Calculated properties

With HISS, we obtain for rhombohedral Pt7Ag6 (10-11) (No. 166) (9.0 Å thick) a work function of 4.47 eV.